Computed values

Compound	Theory	Remark	Result
TaB<sub>2</sub> (10-12) [P6/mmm] on top of SrMg<sub>2</sub>N<sub>2</sub> (10-11) [P-3m1], lattice match 3	r²SCAN+rVV10 with HSE06 band edges	this method failed a lab check: a barrier's change between two metals on one substrate	n-type SBH 0.738 eV; p-type SBH 2.21 eV
P63/mmc Ti3Al(10-10) on P63mc MgTe(10-10)	r²SCAN+rVV10	-	shortest nearest-neighbour distance across the interface 2.61 angstrom; interface dipole Δ -1.01 eV